## α-AlF₃(01-12) plus one AlF₃ unit, ligand transfer F* + NbCl5 → Cl* + NbFCl4, which hands Cl to the added Al atom (originally bonded to 5 F), periodic surface cell, 1.92 nm² in area
r²SCAN+rVV10 results
remark: not checked against measurements
energy of the lowest-energy bound state located relative to the separated reactants: -1.94 eV
ΔE (most strongly bound state found → separated products): 2.01 eV

## ScF₃(100) surface at a six-coordinate site, ligand transfer F* + HCl → Cl* + HF, which hands Cl to a top Sc atom (originally bonded to 6 F), periodic surface cell, 1.62 nm² in area
RPBE//r²SCAN+rVV10 results
remark: not checked against measurements
energy of the lowest-energy bound state located relative to the separated reactants: -0.49 eV
ΔE (most strongly bound state found → separated products): 0.77 eV

## HfF4(-111), ligand transfer F* + SiCl2(CH3)2 → Cl* + SiFCl(CH3)2, which hands Cl to a top Hf atom (originally bonded to 6 F), 1.78 nm² cell
ωB97M-V//r²SCAN+rVV10 results
remark: not checked against measurements
energy of the lowest-energy bound state located relative to the separated reactants: -1.02 eV
ΔE (most strongly bound state found → separated products): 0.76 eV